Computed values

- bare Ru(0001), reaction Ru(PhEt)(Et-chd) → Ru(PhEt)* + Et-chd* (Ru(PhEt)(Et-chd) = (1-ethyl-1,4-cyclohexadiene)(ethylbenzene)ruthenium) at a full inhibitor layer of ethanol (bound by EtOH → C2H5O* + ½ H2; 5.7 per nm²), 1.57 nm² cell, gas at 10 Pa: transition-state theory on optB88-vdW//r2SCAN+rVV10 (remark: not checked against measurements; from a constrained structure, not a true saddle; the final products' energy is unknown; the inhibitors move aside, over an unknown barrier; with estimated vibrations) log10 of the site-normalized net reaction rate in s⁻¹ at 150 °C, with competing channels neglected -51.3, log10 of the site-normalized net reaction rate in s⁻¹ at 250 °C, with competing channels neglected -41.6, log10 of the site-normalized net reaction rate in s⁻¹ at 350 °C, with competing channels neglected -34.9
- non-crystalline SiO2 with 4.1 surface OH groups per square nanometer, reaction O-H* + RuO4 → O-RuO3(OH)* at a full inhibitor layer of 2,2,6,6-tetramethyl-3,5-heptanedione (enol) (bound by Hthd + OH* → C11H19O2* + H2O; 1.4 per nm²), A = 1.45 nm², P = 10 Pa: transition-state theory on HSE06-D3(BJ)//r2SCAN+rVV10 (remark: not checked against measurements; one patch of a glass that a learned potential made; the product can fall back, so it assumes a further step that takes 1 s; the reference layer relaxed to a lower form; the slab has a lower form; with estimated vibrations) log10 of the site-normalized net reaction rate in s⁻¹ at 150 °C, with competing channels neglected -22.1, log10 of the site-normalized net reaction rate in s⁻¹ at 250 °C, with competing channels neglected -20.2, log10 of the site-normalized net reaction rate in s⁻¹ at 350 °C, with competing channels neglected -18.9